Simulation summary

* Mg2Ru2Sn(100) surface [P4/mbm], 13.2 Å thin film: r²SCAN ⟨dNN⟩ 2.582 Å, vertical distance between the film's topmost and bottommost nuclei 11.76 Å, separation of the closest pair of atoms 2.339 Å
* LiBa2AgP2(11-20) surface [P-6m2], 11.1 Å thin film: HSE06 ⟨dNN⟩ 2.717 Å, vertical distance between the film's topmost and bottommost nuclei 9.186 Å, separation of the closest pair of atoms 2.350 Å
* InTaOBr4 [C2], free-standing 2D crystal, 2 layers thick: rVV10 ⟨dNN⟩ 2.509 Å, geometric thickness (center to center of the outermost atoms) 9.960 Å, mean interlayer d-spacing 6.273 Å
* HfNb4N5 [I4/m], (100) surface, 14.1 Å film: r²SCAN ⟨dNN⟩ 2.133 Å, vertical distance between the film's topmost and bottommost nuclei 13.41 Å, separation of the closest pair of atoms 2.046 Å
* BaCaHgBi2(010) surface [Cmc2_1], 9.3 Å thin film: PBEsol ⟨dNN⟩ 3.087 Å, vertical distance between the film's topmost and bottommost nuclei 6.979 Å, separation of the closest pair of atoms 2.908 Å
* ordered SrMg0.5Zn0.5(11-20) surface [R3m], 4.7 Å thin film: r²SCAN ⟨dNN⟩ 2.922 Å, vertical distance between the film's topmost and bottommost nuclei 3.104 Å, separation of the closest pair of atoms 2.653 Å
* Hf3Si2(100) surface [P4/mbm], 7.0 Å thin film: r²SCAN ⟨dNN⟩ 2.605 Å, vertical distance between the film's topmost and bottommost nuclei 5.644 Å, separation of the closest pair of atoms 2.416 Å
* Zr6CO2, (10-10)-cut slab, roughly 15 angstroms thick, using the ordered phase's crystallographic axes, outermost oxygen atoms replaced by nitrogen: PBEsol ⟨dNN⟩ 2.222 Å, geometric thickness (center to center of the outermost atoms) 12.84 Å, substituent–host nearest-neighbor distance in the film 2.091 Å
* Heusler ScCu2Ga(110) surface, 4.3 Å thin film: r²SCAN ⟨dNN⟩ 2.547 Å, vertical distance between the film's topmost and bottommost nuclei 2.624 Å, separation of the closest pair of atoms 2.514 Å
* PtPd3Bi8(0001) surface [R-3], 11.7 Å thin film: r²SCAN ⟨dNN⟩ 2.782 Å, vertical distance between the film's topmost and bottommost nuclei 12.12 Å, separation of the closest pair of atoms 2.725 Å
* ordered SrSe0.8Te0.2(001) surface [I4/m], 12.6 Å thin film: HSE06 ⟨dNN⟩ 3.113 Å, vertical distance between the film's topmost and bottommost nuclei 10.12 Å, separation of the closest pair of atoms 3.078 Å
* rubidium ozonide (RbO3) [P2_1/c], (001) surface, 7.4 Å thin film: PBEsol ⟨dNN⟩ 1.717 Å, vertical distance between the film's topmost and bottommost nuclei 6.087 Å, separation of the closest pair of atoms 1.314 Å